DFT results

Compound, Space group, System, Functional, Remark, Result
zinc indium gallium oxide (ZnInGaO4), No. 160, point defect Ge_Ga, DD-RSH-CAM, a further charge may be stable; this method missed its lab check, max. stable charge state q 1 e; minimum stable charge state 0.00 e
an isolated pair of neutral Cr and Re atoms, -, "lowest electronic state found, spin-unrestricted", scalar-relativistic r2SCAN, -, total spin squared ⟨S²⟩ at an interatomic distance of 1.3 Å 0.75; total spin squared ⟨S²⟩ at an interatomic distance of 1.4 Å 0.76; total spin squared ⟨S²⟩ at an interatomic distance of 1.5 Å 0.76; total spin squared ⟨S²⟩ at an interatomic distance of 1.6 Å 0.83; total spin squared ⟨S²⟩ at an interatomic distance of 1.8 Å 2.32; total spin squared ⟨S²⟩ at an interatomic distance of 2 Å 3.34
SiCl4 on the GaN(0001) surface with 3/4 ML OH and 1/4 ML H2O on the top Ga atoms, -, "molecular adsorbate, areal density 0.95 nm⁻²", RPBE-D3//r2SCAN+rVV10, "not checked against measurements; partly dissociated, with a bond stretched by over 18%; the slab has an unscreened polarization field; the surface is metastable, as it has a lower form; at best metastable, as a reacted form is lower in r2SCAN+rVV10; a bond of the surface opens", adsorption energy (negative if bound) -0.23 eV
interstitial H in amorphous In-Ga-Zn-O with an In:Ga:Zn atomic ratio of 1:2:1, -, "171-atom supercell, sample 5", r2SCAN + transition-state theory, "a learned potential made the glass; the activation energy is too high, to judge by measurements", "trap-limited defect diffusivity at 100 °C as log10(D in cm²/s), E_F at the CBM, trapping in charge state -1 -16.0; trap-limited defect diffusivity at 200 °C as log10(D in cm²/s), E_F at the CBM, trapping in charge state -1 -13.0; trap-limited defect diffusivity at 300 °C as log10(D in cm²/s), E_F at the CBM, trapping in charge state -1 -11.0; trap-limited defect diffusivity at 400 °C as log10(D in cm²/s), E_F at the CBM, trapping in charge state -1 -9.7"
rhodium zinc boride (Rh8Zn5B4), No. 65, "relaxed using the r2SCAN functional, c the shortest axis and b the longest", LAK, -, "ballistic-limit conductance per cross-sectional area, current crossing the (111) plane 0.518 ×10¹⁵ S/m²"
gaseous Mo(CO)4(PH3), -, name: tetracarbonyl(phosphine)molybdenum, r2SCAN-D4//ωB97X-D3(BJ), not checked against measurements, vertical IE 8.05 eV; adiabatic IP 7.86 eV; vertical electron affinity (VEA) 1.47 eV; electron affinity (adiabatic) 1.73 eV; vertical electron detachment energy of the anion 1.93 eV
formation of cyclo[C(CH3)(NCH3)N(CH3)Si]* and H* from cyclo[C(CH3)(NCH3)N(CH3)SiH]* on the Ir(111) facet, -, -, harmonic transition-state theory on rev-vdW-DF2, this method missed its lab check on barriers; a bond is so stretched that an adsorbate may be little more than its pieces, base-10 logarithm of the forward reaction rate constant in s⁻¹ at 200 °C 9.0; base-10 logarithm of the forward reaction rate constant in s⁻¹ at 300 °C 9.7; base-10 logarithm of the forward reaction rate constant in s⁻¹ at 400 °C 10.3
4H-SiC(000-1) with hydrogen surface termination, -, "reaction SiH2Cl2(g) + H* → SiH2Cl* + HCl(g) (exchange with a surface group; the two bonds swap partners) at a surface C atom, 0.98 nm² surface cell", HSE06-D3(BJ)//r2SCAN+rVV10, "its k-points omit Γ, so the gap may be too wide", "calculated band gap of the thin slab before the reaction step (surface states included) 3.81 eV; pre-reaction HOMO level of the slab relative to E_vac -4.56 eV; position of the initial slab's lowest empty electronic state relative to E_vac -0.75 eV; calculated band gap E_g of the thin slab with surface states at the transition-state geometry 3.79 eV; calculated HOMO–LUMO gap of the thin slab after reaction (including surface states, any gaseous by-product removed) 3.81 eV; E_HOMO − E_vac of the slab after the reaction step with any gaseous product removed -5.24 eV"